| formula | space group | method | CBM effective mass [m₀] |
|---|---|---|---|
| SnZnSe2 | P-6m2, hexagonal | r2SCAN+rVV10+SOC | 0.60 |